Calculated properties

Q: What does the study of doping limits (r2SCAN, against HSE06's band edges) give for Al4SiC4 (Pnma)?
A: The p-type pinning level E_pin − E_VBM is 1.11 eV, the n-type doping limit below the CBM is 0.48 eV and the min(n-type doping limit below CBM, p-type doping limit above VBM) is 0.48 eV.

Task: estimate the r²SCAN result for In4Pd15Tm (P4/mmm, No. 123).
Answer: bulk modulus 157 GPa